| Crystal | Symmetry | System | expt. | Method | Remark | Result |
|---|---|---|---|---|---|---|
| SnGe | Imm2 | - | - | r²SCAN | - | formation energy per atom 0.07 eV per atom |
| TaTe4 | P4/mcc | -2.4% biaxial strain in the (001) plane | - | GGA-PBEsol | doubtful | E_strain 11.89 meV per atom |
| FeNaO2 | #12 | +2% (001) biaxial strain, out-of-plane dimension fixed | unstrained FeNaO2 (β, Pna21): ordered moment 4.2 μB (for Fe, 290 K) | GGA-PBEsol | - | maximum local spin moment 3.672 Bohr magnetons; E_strain 7.683 meV per atom; average in-plane stress (tensile positive) 5.974 GPa |
| W2MoGeSi5 | #8 | - | - | GGA-PBEsol | - | lattice parameter a 8.513 Å; b 3.217 Å; unit-cell edge length c 9.659 Å; density ρ 9.180 g/cm3; average nearest-neighbour interatomic distance 2.598 Å; ∠(a, c) of the conventional cell 112.2 deg |
| CdI2-type FeCl2 | - | - | FeCl2 (hexagonal, R-3m): density 3.16 g/cm³ (298 K) | rev-vdW-DF2 | - | lattice parameter a 3.472 Å; unit-cell edge length c 5.819 Å; density ρ 3.464 g/cm3; average nearest-neighbour interatomic distance 2.449 Å |
| V2ZnO6 | #5 | (001) in-plane biaxial strain of +1.5% | - | r²SCAN | - | direction-averaged hole mass mh (harmonic mean) 2.289 m_0 |
| V3In3N8 | #174 | - | - | PET-OMat-S (machine-learned potential) | - | Hill-averaged shear modulus GH 18.97 GPa; aggregate Young's modulus Y (VRH) 53.69 GPa; single-crystal elastic constant C11 122.7 GPa; single-crystal elastic constant C12 101.8 GPa; single-crystal elastic constant C13 74.18 GPa; single-crystal elastic constant C33 216.1 GPa |
| fluorite-type CoSi2 | #225 | - | Young's modulus 160 GPa, C11 225 GPa (single crystal, 298 K, ultrasonic), C12 138 GPa (single crystal, 298 K, ultrasonic), C44 84 GPa (single crystal, 298 K, ultrasonic) | GFN1-xTB (tight binding) | - | Hill-averaged shear modulus GH 42.27 GPa; aggregate Young's modulus Y (VRH) 117.3 GPa; single-crystal elastic constant C11 215.9 GPa; single-crystal elastic constant C12 152.6 GPa; single-crystal elastic constant C44 51.28 GPa |